First-principles data

At the r2SCAN level, Al2BaGa2O8Sr in P-3 (under biaxial strain of +0.5% in the (0001) plane) shows a lattice strain perpendicular to the (0001) planes of -0.390 %.
At the r2SCAN level, W2TiSiC4 in P3m1 (+2% biaxial strain in the (0001) plane) shows a lattice strain perpendicular to the (0001) planes of -1.855 %.
According to r2SCAN, Pb4S4SeSn in R-3m (under biaxial strain of +2% in the (0001) plane) has a lattice strain perpendicular to the (0001) planes of -2.078 %.
At the r2SCAN level, Mg4Se2SnTe3 in R3m (under biaxial strain of -1% in the (0001) plane) shows a lattice strain perpendicular to the (0001) planes of 0.690 %.
At the r2SCAN level, AsGa3P2 in P3m1 (under biaxial strain of +1.5% in the (0001) plane) shows a lattice strain perpendicular to the (0001) planes of -0.615 %.
According to r2SCAN, Cd2InO8Sc3 in R-3m (under biaxial strain of -2.4% in the (0001) plane) has a lattice strain perpendicular to the (0001) planes of 1.977 %.
At the r2SCAN level, B8 magnesium telluride (under biaxial strain of +1.5% in the (0001) plane) shows a lattice strain perpendicular to the (0001) planes of -0.769 %.
At the r2SCAN level, zinc hexafluorostannate in R-3 (under biaxial strain of +1.5% in the (0001) plane) shows a lattice strain perpendicular to the (0001) planes of -0.861 %.
According to r2SCAN+D3(BJ), zirconium disulfide in R-3m (under biaxial strain of -3% in the (0001) plane) has a lattice strain perpendicular to the (0001) planes of 1.653 %.
At the r2SCAN level, Cd2MgS3 in P-3m1 (under biaxial strain of +4.5% in the (0001) plane) shows a lattice strain perpendicular to the (0001) planes of -3.331 %.
At the r2SCAN+rVV10 level, W3MoSe8 in P-6m2 (-2.4% biaxial strain in the (0001) plane) shows a lattice strain perpendicular to the (0001) planes of 1.140 %.
At the r2SCAN+D3(BJ) level, 1T-vanadium diselenide (under biaxial strain of -1.6% in the (0001) plane) shows a lattice strain perpendicular to the (0001) planes of 1.393 %.